* Mg3In2F8 (space group C2/m): r2SCAN+rVV10 electron effective mass along [001] 0.54 mₑ, electron mass parallel to the b-axis 0.75 mₑ, conduction-band effective mass along the bc-plane normal 6.1 mₑ
* Gd3Mg3CuAl2 (space group P-62m): DFT (r2SCAN) mean atomic volume 23.4 Å³/atom
* ZnF2·2H2O (space group C2/m): r2SCAN+rVV10 absolute value of the nuclear quadrupole coupling constant of oxygen 9.59 MHz, O NQR frequency ν$_{NQR}$ (highest line) 2.74 MHz, electric field gradient (EFG) V$_{zz}$ at hydrogen nuclei 3.44 ×10²¹ V/m², H quadrupolar asymmetry parameter η$_{Q}$ 0.15, absolute value of the nuclear quadrupole coupling constant of hydrogen 0.238 MHz, H NQR frequency ν$_{NQR}$ (highest line) 0.187 MHz
* La5Ir2Ag2 (space group Cmce): DFT (r2SCAN) 4d-projected electron count per Ag site in the occupied bands 9.7, centre of gravity of the occupied Ag 4d states with respect to the Fermi energy -5.18 eV